Calculated properties

Ag2Zn(SCN)4 in C2/c, no. 15 / r2SCAN with spin–orbit coupling / valence-band spin splitting: 0.00 meV / k-linear spin-splitting coefficient of the valence band: 0.00 eV Å / spin splitting of the conduction band: 0.00 meV / spin-splitting coefficient αCB: 0.00 eV Å
intermetallic CaMg5Sn6 in C2/m, no. 12 / r²SCAN / ρλ product along the least favorable axis: 86.1 ×10⁻¹⁶ Ω m²